Q: What does harmonic transition-state theory on r2SCAN+rVV10//rev-vdW-DF2 give for the reaction SiHCl3* → SiHCl2* + Cl* on Ni-terminated δ-Ni2Si(100) (axes b < a < c) precovered with 5.7 CO per nm² (lateral cell area: 1.05 nm²) (remark: the same calculation in rev-vdW-DF2 missed its lab check on clean surfaces' barriers; the layer rearranges into a higher form than its reference, and a lower one may exist; the saddle has no imaginary mode on a rigid slab; the barrier may be too low, as DFT didn't follow the whole path)?
A: The log10 of the reverse rate constant in s⁻¹ at 300 °C, per site at unit coverages is 1.4.